Task: estimate the WC result for an alpha′-Ag3In(311) slab (space group Pm-3m) (thickness t = 5.0 Å).
Answer: work function 4.24 eV

Task: estimate the r2SCAN+D3(BJ) result for a sheet of SnTeS4 (space group C2/m) (1 layer).
Answer: hole mass (harmonic mean over directions) 0.509 m_e

Task: estimate the DFT (r2SCAN) result for orthorhombic Al3Cu3Ti2 (space group Pmmm).
Answer: lattice constant a 3.838 Å, lattice constant b 3.910 Å and lattice constant c 7.521 Å

Task: estimate the DFT (PBEsol) result for the (11-20) surface of Na4CdAs2 (space group R-3m) (7.7 Å film).
Answer: ionization potential 3.63 eV

Task: estimate the r2SCAN+rVV10 result for Si-site Rh in thortveitite-type indium disilicate (site fraction 1/6).
Answer: calculated widest gap near the Fermi level 1.233 eV and calculated gap between filled and empty levels 1.233 eV

Task: estimate the DFT (r2SCAN) result for the (11-20) surface of CrN2 (space group P-6m2) (6.7 Å film) (remark: doubtful).
Answer: work function 3.30 eV

Q: What does MACE-MPA-0+D3(BJ) (machine-learned potential) give for monoclinic Al4GaLa3O12 (space group Cm)?
A: The bulk modulus is 112 GPa.

Task: estimate the DFT (PBEsol) result for Na-site Cd in orthorhombic AgNa2P (space group Cmcm) (site fraction 1/16).
Answer: substitution energy 1.12 eV